First-principles data

We ran PET-OMAD-S (machine-learned potential) on CaYSi2 [Amm2] and found that its VRH shear modulus G is 49.47 GPa, its Hill-averaged Young's modulus is 120.6 GPa, its ν (Hill average) is 0.219, its longitudinal sound speed in the polycrystalline material is 6.233 km/s, its transverse sound velocity vt of the polycrystalline aggregate is 3.740 km/s and its Debye temperature ΘD from the average sound velocity is 441.4 K.